Simulation summary

r²SCAN gives a substitutional Se on the site of a threefold N with two Si and one Ga neighbours, near the Si$_{3}$N$_{4}$/polar Al$_{0.25}$Ga$_{0.75}$N interface (1.3 Å into amorphous Si$_{3}$N$_{4}$ from interface 1 (metal-polar Al$_{0.25}$Ga$_{0.75}$N(0001)/Si$_{3}$N$_{4}$)) (remark: one site in one model; not checked against measurements) a passivation reaction energy (negative if exothermic) exchanging atoms with trigonal Se and N2 molecules (Fermi level at mid-gap of Al0.25Ga0.75N) of 0.55 eV.